Calculated properties

Si dangling bond with two Si and one O back bonds near the Si(001)/SiO2 interface, 1.2 Å into the Si from interface 1, total charge 0, reaction: Si-H → H in one of that atom's back bonds; DFT-r2SCAN (remark: one path at one site in one model; the same calculation in HSE06 missed its lab check); activation barrier in the forward direction 2.00 eV; Ea,rev 0.09 eV; ΔE_rxn 1.92 eV
missing O atom near the interface of amorphous HfO2 with amorphous InGa3Zn2O8, 2.6 Å into the amorphous InGa3Zn2O8 from interface 2, total charge +2, reaction: H in the O vacancy + H on a nearby anion → the vacancy + H2; DFT-HSE06 (remark: one path at one site in one model; the reactants have a lower arrangement; not checked against measurements); activation barrier in the forward direction 0.58 eV; ΔE_rxn 0.37 eV
an N vacancy near the interface of Si3N4 on the polar faces of GaN, 1.2 Å into the amorphous Si3N4 from interface 1, the Ga face, (0001), of GaN against Si3N4, total charge +1, reaction: the N vacancy + H2 → 2 H on its cations; DFT-HSE06 (remark: one path at one site in one model; not checked against measurements); activation barrier in the forward direction 0.50 eV; Ea,rev 2.36 eV; ΔE_rxn -1.86 eV
regular Si-O bond near the a-SiO2/a-InGaZnO4 interface, 0.4 Å into the amorphous InGaZnO4 from interface 1, total charge 0, reaction: Si-O + H2 → Si-H + H-O; DFT-HSE06 (remark: one path at one site in one model; not checked against measurements); activation barrier in the forward direction 1.71 eV; Ea,rev 1.82 eV; ΔE_rxn -0.12 eV